{"formula": "a-InGaZnO₄ (cooling rate 3 K/ps)", "case": "Zn atom (bonded to 4 O; 3.97 Å from the defect) at an O vacancy (charge 0; the missing O was bonded to 3 Ga; nearest metals Ga at 1.7 Å, Ga at 1.9 Å, Ga at 2.4 Å, Ga at 2.8 Å and Zn at 3.3 Å)", "xc": "r2SCAN", "remark": "not checked against measurements; a learned potential made the glass; with the core hole its sign may differ", "initial-state Zn 1s binding-energy shift (relative to its element's mean in the defect-free film) [eV]": 0.51, "initial-state Zn 1s binding-energy shift (relative to the same atom without the defect) [eV]": 0.17}